Computed values

1. bare Ti(0001) slab, N atom (in NH2; bonded to 2 H, and to 3 Ti of the surface) of the adsorbed product of the step NH3 → NH2* + H* (NH3 dissociates at a bond to H), coverage 0.84 × 10¹⁴ cm⁻²: PBEsol ΔSCF on r2SCAN+rVV10 geometries (remark: not checked against measurements; the product may have lower forms) work-function-corrected N 1s binding energy shift vs. N with 3 bonded H neighbours in NH3 vapour (Φ of the adsorbate-free surface added) -2.49 eV
2. cyclo[CH2CH2CH2CH2CH2CH] adsorbed on Rh(100): rev-vdW-DF2 (remark: this method missed its lab check) energy of formation from CH4(g) and H2(g) 3.54 eV
3. aqueous-phase oxidation of SiH3-H at the Si-H bond by the ClO⁻ anion, 3 additional explicit water molecules, 1 M etchant, stepwise oxidation: DLPNO-CCSD(T)/CBS//B3LYP-D4 plus ωB97M-V/SMD solvation (remark: this method missed its lab check) free energy of the pre-reaction complex with respect to the isolated reactants at 25 °C 39.3 kJ/mol, Gibbs free energy of the intermediate (adduct) relative to the separated reactants at 25 °C 53.1 kJ/mol, ΔG of TS2 relative to the separated reactants (H–O formation, Si–H and O–Cl cleavage, 25 °C) 89.4 kJ/mol, product-complex free energy at 25 °C, referenced to the free reactants -381.7 kJ/mol
4. amorphous Ga-Zn oxide (Ga:Zn = 1:5), O atom (bonded to 1 Ga and 3 Zn; 3.12 Å from the defect) at an O vacancy holding two H (charge 0; as two H on metals; the missing O was bonded to 4 Zn; nearest metals Zn at 1.6 Å, Zn at 2.1 Å, Zn at 2.1 Å, Zn at 2.7 Å and Zn at 3.5 Å): LAK on r2SCAN geometries (remark: such values missed their lab check; a learned potential made the glass; includes a lasting rearrangement of the glass) ¹⁷O C_Q -2.46 MHz
5. γ-InSe (R3m) with 6.25 % of the Se atoms substituted by As, i.e. 1.1×10²¹ As per cm³, layered bulk, q = 0 dopants in a periodic supercell, site adjacent to 3 In on the −z side of its layer, cell fixed at the host r2SCAN+rVV10 lattice, dopant site 3m, spin-orbit coupling not included: TASK on r2SCAN+rVV10 geometries (remark: the same calculation in HSE06 missed its lab check; another form is close in energy, and other methods may prefer it) c-axis optical effective mass of the pure host with the Fermi level rigidly shifted to give the same hole density 0.356 mₑ, optical mass for E ⊥ c in the rigid-band model of the undoped crystal at matched hole density 1.32 mₑ
6. baddeleyite (zirconia), Ti replacing Zr adjacent to Hf replacing Zr (Ti_Zr–Hf_Zr), charge -1, spin 1/2, about C1 symmetry, nucleus: Zr with 7 O at 2.06 to 2.29 Å, 3.43 Å from the atom with the most spin: r2SCAN on HSE06 geometries (remark: not checked against measurements) quadrupole interaction constant eQV_zz/h for zirconium-91 -19.8 MHz
7. a single Cl adatom on Cu(110): transition-state theory on RPBE with r2SCAN+rVV10's prefactor (remark: the same calculation in r2SCAN+rVV10 missed its lab check on barriers) k_hop per path along the easiest direction (T = 25 °C) 4.8e+07 s⁻¹, k_hop per path along the easiest direction (T = 100 °C) 4.5e+08 s⁻¹, k_hop per path along the easiest direction (T = 250 °C) 5.8e+09 s⁻¹, k_hop per path along the easiest direction (T = 400 °C) 2.4e+10 s⁻¹
8. TiN(111) with NH adsorbed at 100% of the lattice positions that the next N atoms would occupy, C atom (in C2H5Zn; bonded to 2 H, C and Zn) of the adsorbed product of the step N-H* + ZnEt2 → N-ZnEt* + C2H6, coverage 1.08 × 10¹⁴ cm⁻²: r2SCAN+rVV10 (remark: an idealized termination; the product may have lower forms) min. C-H bond distance 1.09 Å, longest C–H bond 1.10 Å, bond length d(C-C) 1.53 Å, bond length d(C-Zn) 1.95 Å, height above the topmost non-hydrogen atom of the adsorbate-free surface 3.2 Å
9. SiCl4 adsorbed on Si-terminated CoSi2(111) precovered with 1.3 iPr-amd per nm², 1.49 nm² cell, iPr-amd: N,N'-diisopropylacetamidinate: r2SCAN+rVV10//rev-vdW-DF2 (remark: the same calculation in rev-vdW-DF2 missed its lab check on clean surfaces) adsorption energy E_ads (negative = bound) -0.47 eV
10. Si(001)-2×1 surface without adsorbates, band of the As-H stretch of AsH2 bonded to Si (the lower in wavenumber of 2 such; one mode per cell) at the reacting site after the step AsH3(g) → AsH2* + H* (at the two atoms of one dimer (bare Si and bare C)), 2.4 nm² surface cell: rev-vdW-DF2 (remark: the product may have lower forms) harmonic vibrational wavenumber ν̃ 2040 cm⁻¹
11. slab model of the orthorhombic Pca21 ZrO2 (001) surface (free-standing, 6 cation layers), polar axis c, each 1 by 2 cell of 53 Å² takes up 2 OH⁻ on the positive face and as many H⁺ on the negative, and has 1 O vacancy plus mid-film doping with 1 Ca for Zr: LDA on r2SCAN+rVV10 geometries (remark: not checked against measurements; includes a rearrangement of a face) E_sol per Ca (rocksalt CaO → monoclinic ZrO2) -0.036 eV per Ca
12. O vacancy with 2 H atoms added near the interface between orthorhombic Hf0.5Zr0.5O2(100) and amorphous SiO2, within orthorhombic-phase Hf0.5Zr0.5O2 at a distance of 5.9 Å from interface 1: r2SCAN (remark: one site in one model; not checked against measurements) energy required to remove 2 H as free atoms, with the charge staying at +2 5.01 eV, energy required to remove 2 H as free atoms, with the charge staying at +1 4.05 eV, energy required to remove 2 H as free atoms, with the charge staying at 0 5.97 eV, energy required to remove 2 H as free atoms, with the charge staying at -1 6.10 eV, binding energy (positive if bound) relative to 2 free H atoms (Fermi level at mid-gap of orthorhombic Hf0.5Zr0.5O2) 5.01 eV, binding energy (positive if bound) relative to 2 free H atoms (Fermi level at the CBM of orthorhombic Hf0.5Zr0.5O2) 5.99 eV
13. aluminum arsenide, Ti replacing Al (Ti_Al), overall spin moment 1 μB when the defect charge is 0, 2 μB when it is -1: HSE06 (remark: such values missed their lab check) emission linewidth at 0 K for electron capture by the 0 charge state 0.15 eV, photoluminescence linewidth at 0 K for recombination of a valence-band hole with the defect in charge state -1 0.15 eV
14. yttrium-doped HfO2 in the polar Pca2_1 phase, Y on 6.25% of cation sites with compensating V_O on 1.56% of O sites, Hf30Y2O63 SQS supercell, one configuration, matched to the polar phase's (001) plane at 0% biaxial strain, own lowest-energy orientation: r2SCAN+rVV10 (remark: not checked against measurements) shortest edge length of the pseudo-cubic unit cell 5.034 Å, b_pc (a_pc ≤ b_pc ≤ c_pc) 5.073 Å, longest pseudocubic axis 5.245 Å
15. amorphous In-Zn oxide (In:Zn = 1:2), O atom (bonded to 1 In and 3 Zn; 2.96 Å from the defect) at an O vacancy holding one H (charge +1; as H on metal; the missing O was bonded to 2 In and 1 Zn; nearest metals Zn at 1.8 Å, In at 2.0 Å, In at 2.3 Å, In at 3.2 Å and Zn at 3.5 Å): HSE06 on r2SCAN geometries (remark: such values missed their lab check; a learned potential made the glass) ¹⁷O C_Q 3.06 MHz
16. zirconium nitride (space group Fm-3m), [111] tensile deformation with full transverse and shear relaxation: r2SCAN volume strain ε_V in tension at ε = 1% 0.4 %, volume strain ε_V in tension at ε = 2.5% 1.1 %, volume strain ε_V in tension at ε = 5% 2.2 %, volume strain ε_V in tension at ε = 7.5% 3.4 %, volume strain ε_V in tension at ε = 10% 4.8 %, volume strain ε_V in tension at ε = 12.5% 6.2 %
17. an O vacancy near the interface of orthorhombic Hf0.5Zr0.5O2(100) on amorphous Al2O3, 2.1 Å into the orthorhombic Hf0.5Zr0.5O2 from interface 1, at a site bonded to 2 Hf + 1 Zr: HSE06 (remark: one site in one model; a metastable level; this method missed its lab check) ε_vert(-1 → 0) − E_VBM(orthorhombic Hf0.5Zr0.5O2) 4.34 eV, E_relax after vertical transition (-1 → 0) 1.17 eV, 1D configuration coordinate offset ΔQ, charge states 0/-1 4.2 amu^½ Å
18. an O vacancy with added H near the interface of amorphous Al2O3 on SnO(001), 1.1 Å into the amorphous Al2O3 from interface 1: TASK (remark: one site in one model; shallow levels aren't counted; a nearby site is lower; a lower state of another sort isn't counted) charge state stable throughout the band gap of SnO 1 e
19. amorphous In-Ga oxide (In:Ga = 1:2), Ga atom (bonded to 4 O; to 5 O without the defect; 3.36 Å from the defect) at an O vacancy (charge 0; the missing O was bonded to 3 Ga; nearest metals Ga at 1.5 Å, Ga at 1.6 Å, Ga at 2.6 Å, In at 3.1 Å and Ga at 3.4 Å): LAK on r2SCAN geometries (remark: such values missed their lab check; a learned potential made the glass) C_Q(⁷¹Ga) 14.9 MHz
20. amorphous In-Ga oxide (In:Ga = 3:1), O atom (neighbours In at 2.17 Å (which has 5 O), In at 2.19 Å (5 O), In at 2.26 Å (4 O), In at 2.32 Å (5 O); 2.41 Å from the defect) at an O vacancy (charge 0; the missing O was bonded to 3 In; nearest metals In at 1.6 Å, In at 1.8 Å, In at 2.3 Å, Ga at 3.6 Å and In at 3.8 Å): LAK on r2SCAN geometries (remark: such values missed their lab check; a learned potential made the glass) ¹⁷O C_Q -3.44 MHz, EFG asymmetry parameter η 0.31
21. amorphous oxide of Ga and Zn in the atomic ratio 5:1, Ga atom (neighbours O at 1.81, 1.87 and 1.93 Å; nearest metal Ga at 2.97 Å; 1.5 Å from the defect) with the most spin in its sphere at an O vacancy (charge +1; the missing O was bonded to 3 Ga; nearest metals Ga at 1.5 Å, Ga at 1.7 Å, Ga at 3.0 Å, Ga at 3.2 Å and Ga at 3.6 Å): HSE06 on r2SCAN geometries (remark: a learned potential made the glass; this form is never the stable one in HSE06) s-projected atomic spin population (PAW sphere) 0.058 electrons, spin-up minus spin-down p occupancy of the atom's PAW sphere 0.083 electrons, local d spin magnetization in the PAW sphere 0.017 electrons
22. the reaction Ru(C6H6)(chd)* → Ru(chd)* + C6H6* on Al-terminated RuAl(100) precovered with 4.3 C2H5 per nm², 1.61 nm² cell, chd: 1,3-cyclohexadiene: harmonic transition-state theory on rev-vdW-DF2 (remark: this method missed its lab check on clean surfaces' barriers; the barrier may be too high, as the path starts above the reactants' lowest state; the saddle has no imaginary mode on a rigid slab; may be too fast, as any rise to the separated fragments isn't counted) log10 of the forward rate constant in s⁻¹ at 200 °C -8.0, log10 of the forward rate constant in s⁻¹ at 300 °C -4.6, log10 of the forward rate constant in s⁻¹ at 400 °C -2.2, log10(reaction probability per collision from the gas) at 300 °C, site blocking by the layer ignored -18.0
23. lanthanum-doped HfO2 in the polar Pca2_1 phase, La on 12.5% of cation sites with compensating V_O on 3.12% of O sites, Hf28La4O62 SQS supercell, one configuration, matched to the polar phase's (111) plane at 0% biaxial strain, own lowest-energy orientation: r2SCAN+rVV10 (remark: not checked against measurements) shortest edge length of the pseudo-cubic unit cell 5.105 Å, b_pc (a_pc ≤ b_pc ≤ c_pc) 5.145 Å, longest pseudocubic axis 5.258 Å
24. O_i in low-density a-InGaZnO4 (ρ = 5.53 g/cm³), at a site where it rests at charge 0 as a peroxide ion, with O bonded to Zn at 1.98 Å, In at 2.17 Å, and O bonded to Ga at 1.99 Å, Zn at 2.05 Å, In at 2.57 Å: r2SCAN (remark: a learned potential made the glass; not checked against measurements, and a related check on crystals missed; a single hole may be bound too weakly; one site in one model) charge-state transition level (2−/−) under the CBM 0.81 eV, charge-state transition level (2−/−) referenced to the VBM 0.71 eV